DFT results

Q: What does r2SCAN meta-GGA give for CaGa₂Mg (space group P4/mmm)?
A: The reflection dip wavelength λ_dip is 440 nm and the R at the reflectance dip is 46 %.

Task: estimate the r2SCAN meta-GGA result for Sc5Rh4Ga (space group P4/mmm).
Answer: reflection dip wavelength λ_dip 390 nm and R at the reflectance dip 34 %

Task: estimate the r2SCAN meta-GGA result for Al₂Zn (space group I4/mmm).
Answer: reflection dip wavelength λ_dip 670 nm and R at the reflectance dip 72 %

Task: estimate the r2SCAN meta-GGA result for C₂Ge₂Ta₃Ti (space group P3m1).
Answer: reflection dip wavelength λ_dip 410 nm and R at the reflectance dip 44 %

Task: estimate the r2SCAN+rVV10 result for AuNSr₃ (space group Pm3̄m).
Answer: reflection dip wavelength λ_dip 540 nm and R at the reflectance dip 18 %

Task: estimate the r2SCAN meta-GGA result for Au7Zn (space group Fm-3m).
Answer: reflection dip wavelength λ_dip 490 nm and R at the reflectance dip 43 %

Q: What does r2SCAN meta-GGA give for Li2NiAl8 (space group P4/mmm)?
A: The reflection dip wavelength λ_dip is 490 nm and the R at the reflectance dip is 68 %.

Q: What does r2SCAN meta-GGA give for Al₂Co (space group I4/mmm)?
A: The reflection dip wavelength λ_dip is 680 nm and the R at the reflectance dip is 47 %.

Task: estimate the r2SCAN meta-GGA result for Al₁₃Ca₇ (space group P3̄m1).
Answer: reflection dip wavelength λ_dip 620 nm and R at the reflectance dip 55 %

Task: estimate the r2SCAN meta-GGA result for Hf₆In₂N (space group Fm3̄m).
Answer: reflection dip wavelength λ_dip 440 nm and R at the reflectance dip 47 %

Q: What does r2SCAN+rVV10 give for As₂SrZr (space group R3m)?
A: The reflection dip wavelength λ_dip is 530 nm and the R at the reflectance dip is 28 %.

Task: estimate the r2SCAN meta-GGA result for WRu2Ir (space group Cmcm).
Answer: reflection dip wavelength λ_dip 660 nm and R at the reflectance dip 58 %

Task: estimate the r2SCAN meta-GGA result for Mo₄RuV₅ (space group P4/mmm).
Answer: reflection dip wavelength λ_dip 420 nm and R at the reflectance dip 57 %

Task: estimate the r2SCAN meta-GGA result for PdPtScZr (space group F4̄3m).
Answer: reflection dip wavelength λ_dip 440 nm and R at the reflectance dip 20 %

Task: estimate the r2SCAN meta-GGA result for Sc2NbN3 (space group Pnma).
Answer: reflection dip wavelength λ_dip 460 nm and R at the reflectance dip 12 %

Task: estimate the r2SCAN meta-GGA result for YAuIn (space group P-62m).
Answer: reflection dip wavelength λ_dip 510 nm and R at the reflectance dip 44 %

Q: What does r2SCAN meta-GGA give for B₂InIr₂ (space group Fddd)?
A: The reflection dip wavelength λ_dip is 510 nm and the R at the reflectance dip is 38 %.

Task: estimate the r2SCAN meta-GGA result for Cu₆Sc₅Y (space group Immm).
Answer: reflection dip wavelength λ_dip 450 nm and R at the reflectance dip 29 %

Task: estimate the r2SCAN meta-GGA result for HfSn (space group P2₁3).
Answer: reflection dip wavelength λ_dip 460 nm and R at the reflectance dip 42 %

Task: estimate the r2SCAN meta-GGA result for BaYPd2In4 (space group Amm2).
Answer: reflection dip wavelength λ_dip 670 nm and R at the reflectance dip 53 %

Q: What does r2SCAN meta-GGA give for Co₄PdTa (space group F4̄3m)?
A: The reflection dip wavelength λ_dip is 550 nm and the R at the reflectance dip is 52 %.

Q: What does r2SCAN meta-GGA give for YScCSe (space group P-3m1)?
A: The reflection dip wavelength λ_dip is 400 nm and the R at the reflectance dip is 27 %.

Task: estimate the r2SCAN meta-GGA result for CoMo₂ (space group I4/mcm).
Answer: reflection dip wavelength λ_dip 410 nm and R at the reflectance dip 58 %

Task: estimate the r2SCAN+rVV10 result for HgS₄Tl₈ (space group R3̄m).
Answer: reflection dip wavelength λ_dip 490 nm and R at the reflectance dip 36 %